Within r2SCAN ΔSCF on r2SCAN+rVV10 geometries, a Hf atom (bonded to 4 Cl, and to 2 O of the surface) of intact adsorbed HfCl4 on clean monoclinic HfO2(001) slab (coverage 0.95 per nm²) (remark: its lab check passed, but had no case like this; the surface is metastable, as it has a lower form; partly dissociated, with a bond stretched by over 18%; a bond of the surface opens; less sure for a transition metal in a compound) is found to have an EB(Hf 4f7/2) − EB(substrate Hf 4f7/2) of 0.29 eV, a Hf 4f7/2 CLS in the initial-state approximation, relative to the substrate peak of 0.22 eV and a final-state (screening) contribution to the Hf 4f7/2 binding energy shift from the substrate line of 0.07 eV.